| compound | space group | functional | result |
|---|---|---|---|
| LaZnBi₂ | I4/mmm | r²SCAN+rVV10 | reflectance (450 nm) 58 %; reflectance (550 nm) 58 %; reflectance (633 nm) 54 %; reflectance (650 nm) 54 % |
| Ti₂MoGe₂ | P4/mbm | r2SCAN | mean Bader basin volume (Ti) 10.5 Å³; mean Bader basin volume (Mo) 19.5 Å³; mean Bader basin volume (Ge) 18.7 Å³ |
| Hf₅Co₄Ru | P4/mmm | r2SCAN | mean Bader basin volume (Hf) 13.9 Å³; mean Bader basin volume (Co) 17.8 Å³; mean Bader basin volume (Ru) 21.0 Å³ |
| In2V2O7 | Cm | r²SCAN+U | effective density of valence states at 300 K 4.6e+19 per cm³; distance to the next valence band of its spin 0.07 eV; distance to the valence top of the other spin 2.43 eV |
| MgPd9Sn2 | P4/mmm | r2SCAN | mean interband ε2 from 800 to 2500 nm 43 |
| C3H9BF3P | P21/m | HSE06 | calculated least direct gap 8.22 eV; calculated band gap with spin-orbit coupling 7.75 eV |
| BaZnGa₆ | P4/mmm | r2SCAN | electrons per atom (filled shells, Ba 5p) 5.9; band centre from the Fermi level (filled shells, Ba 5p) -13.66 eV; electrons per atom (filled shells, Zn 3d) 9.9; band centre from the Fermi level (filled shells, Zn 3d) -7.86 eV; electrons per atom (filled shells, Ga 4s) 1.2; band centre from the Fermi level (filled shells, Ga 4s) -6.41 eV |
| Hf₄CuN₂ | Cmcm | r2SCAN | absorption of a small sphere in water (400 to 700 nm) 16 μm²/μm³; absorption of a small sphere in water (700 to 1350 nm) 5.9 μm²/μm³ |
| C₁₅H₁₄N₃O₂Pd | P1̄ | HSE06 | calculated least direct gap 2.58 eV; calculated band gap with spin-orbit coupling 2.51 eV |
| Mg14NbGa | Amm2 | r2SCAN | states at the Fermi level 0.38 per eV per atom |
| La2Ni4AuP3 | P-4m2 | r2SCAN | reflectance (450 nm) 46 %; reflectance (550 nm) 46 %; reflectance (633 nm) 46 %; reflectance (650 nm) 46 % |
| RaRuCl₆ | C2/c | r²SCAN+rVV10 shifted to the HSE06 gap | refractive index at 589 nm (at 12° from c) 2.07; refractive index at 589 nm (along b) 2.11; refractive index at 589 nm (at 15° from a) 2.27 |
| LaAl2C2 | P-3m1 | r2SCAN | quadrupole coupling size (Al) 2.54 MHz; highest NQR line (Al) 0.762 MHz; field gradient Vzz (C) 0.01 ×10²¹ V/m² |
| Na₂PdC₂ | P3̄m1 | r²SCAN shifted to the HSE06 gap | refractive index at 589 nm (across c) 2.86; refractive index at 589 nm (along c) 4.23 |
| alpha-tetraphosphorus trisulfide diiodide | - | HSE06 | calculated least direct gap 2.89 eV; calculated band gap with spin-orbit coupling 2.85 eV; calculated least direct gap with spin-orbit coupling 2.85 eV |
| cesium monosilicide (CsSi) | P4̄3n | r2SCAN | nearest neighbours (Si–Si) 2.41 Å; nearest neighbours (Cs–Si) 3.59 Å |
| CsRbCu2Se2 | P21/m | r2SCAN | r2SCAN gap without the coupling 1.77 eV |
| SeIBr | Cm | r²SCAN+rVV10 | volume 36.5 Å³/atom |
| C₇H₈S₃ | P2₁2₁2₁ | r²SCAN+rVV10 | electron density of states mass 7.5 m_e; effective density of conduction states at 300 K 5.1e+20 per cm³; distance to the next conduction band 0.00 eV; hole mass 7.0 m_e; hole density of states mass 11 m_e; effective density of valence states at 300 K 8.9e+20 per cm³ |
| HoRh₂Ge₂ | I4/mmm | r2SCAN | bulk modulus 149 GPa |
| K₄CoP₂S₈ | P1̄ | r²SCAN+rVV10 | electron mass (at 9° from [10−1]) 5.0 m_e; electron mass (at 22° from [1−11]) 9.8 m_e; electron mass (at 25° from [111]) 25 m_e |
| CrZn₃ | Cmcm | r2SCAN | largest spin moment within a sphere 3.45 μB |
| UO₂Cl | Cmcm | r²SCAN+rVV10 | distance to the next valence band of its spin 0.06 eV |
| RbBBr₃ | Pnnm | r²SCAN+rVV10 | electrons per atom (filled shells, Rb 4p) 6.0; band centre from the valence band top (filled shells, Rb 4p) -9.57 eV; electrons per atom (filled shells, B 2p) 2.2; electrons per atom (filled shells, Br 4p) 5.3; band centre from the valence band top (filled shells, Br 4p) -1.85 eV |